tetragonal CsLiZnF4 [P4/mmm], at 2 gigapascals
functional: PBEsol
electron effective mass m*: 0.52 m_e

trigonal Zr2S3Se [P3m1]
functional: LDA
electron effective mass m*: 0.69 m_e

orthorhombic GeSiO4 [Cmmm]
functional: PBE
electron effective mass m*: 0.34 m_e

orthorhombic ZrSiO4 (zirconium silicate) [P21212]
functional: PBE
electron effective mass m*: 1.00 m_e

titanium dioxide(B), +1.6% equibiaxial strain in (001)
functional: LDA
electron effective mass m*: 2.29 m_e
lab value: unstrained TiO2 (anatase, I41/amd): electron mass 1 m_e (single crystal)

TlGaS2 [P-6m2]
functional: PBEsol+D3
remark: doubtful: the gap is so narrow that the bands may be inverted
electron effective mass m*: 0.07 m_e

orthorhombic ZnSn2O5 [Cmcm]
functional: PBE
electron effective mass m*: 0.20 m_e

orthorhombic YSc2InN4 [Pmm2], +1% equibiaxial strain in (001)
functional: PBEsol
electron effective mass m*: 0.26 m_e

orthorhombic HfGeO4 (hafnium germanate) [Pmn21]
functional: PBE
electron effective mass m*: 0.35 m_e

rhombohedral Li2VNbO6 [R3]
functional: revPBE
remark: doubtful
electron effective mass m*: 2.43 m_e

LuNbO4 [P-4m2], at 12 GPa
functional: PBEsol
remark: doubtful
electron effective mass m*: 0.57 m_e

orthorhombic W3MoO12 [Pmm2], under uniaxial strain of +1.6% in the [010] direction
functional: PBE
remark: doubtful
electron effective mass m*: 0.24 m_e

CdAlGaS4 [I-4], -2% biaxial strain in the (110) plane
functional: PBE
electron effective mass m*: 0.25 m_e

CaF2 [Fm-3m], +0.5% biaxial strain in the (001) plane
functional: PW91
electron effective mass m*: 0.55 m_e

BaSrHf2O6 [P4/mmm]
functional: PBE
electron effective mass m*: 0.48 m_e

monoclinic Sn3GeSi2N8 [Pm], under uniaxial strain of -1% in the [001] direction
functional: PBE
electron effective mass m*: 0.24 m_e

tetragonal InNbO4 (indium niobate) [P-4m2]
functional: PBEsol
electron effective mass m*: 0.68 m_e

hexagonal GaBNAs [P-6m2]
functional: RPBE+D3
electron effective mass m*: 0.17 m_e

orthorhombic SnGeSi2O8 [Imm2], +1% equibiaxial strain in (010)
functional: BLYP
electron effective mass m*: 0.31 m_e

rhombohedral Na4HgSb2 [R-3m]
functional: WC
electron effective mass m*: 0.17 m_e

orthorhombic NaAs [P212121]
functional: TPSS
electron effective mass m*: 0.31 m_e

InGaS2, sheet, +0.5% biaxial strain in its plane
functional: optB86b-vdW
electron effective mass m*: 0.22 m_e

Ge2InSbTe5 [Cm], +4.5% biaxial strain in the (100) plane, other dimensions held
functional: PBE
remark: doubtful: the gap is so narrow that the bands may be inverted
electron effective mass m*: 0.19 m_e

orthorhombic WMo3Se8 [Pmm2], under biaxial strain of +1.5% in the (010) plane, other dimensions fixed
functional: GFN1-xTB (tight binding)
remark: doubtful: it relaxed to a cell whose proportions differ from the given one's by over 8%
electron effective mass m*: 0.99 m_e

orthorhombic ScBN2 [Pmmn], in the unit cell of AlBN2
functional: LDA
remark: doubtful: the gap is so narrow that the bands may be inverted
electron effective mass m*: 0.64 m_e

tetragonal GeSi9 [I-4]
functional: r2SCAN
remark: doubtful
electron effective mass m*: 0.26 m_e

tetragonal SrPbSn2O6 [P4/mmm]
functional: LDA
electron effective mass m*: 0.21 m_e

trigonal HfSiC2 [P3m1]
functional: PBE
remark: doubtful
electron effective mass m*: 0.71 m_e

Sc2TaNbO8 [P2]
functional: PBEsol
electron effective mass m*: 1.96 m_e

monoclinic Y4AlGaN6 [Cm], in the unit cell of In4AlGaN6
functional: LAK
electron effective mass m*: 0.36 m_e

MgCd2Se3 [P21], +1% uniaxial strain along [010]
functional: vdW-DF
electron effective mass m*: 0.13 m_e

orthorhombic MnGeO4 [Cmmm], +2% equibiaxial strain in (001)
functional: PBE
electron effective mass m*: 0.41 m_e